Simulation summary

crystal	system	functional	remark	nearest-neighbour P–N distance, charge state -5 [Å]	distance of the P atom from the lattice site, charge -5 [Å]
sinoite (disilicon dinitride oxide)	point defect P(Si)	DFT (r2SCAN)	this charge state isn't settled	1.80	2.38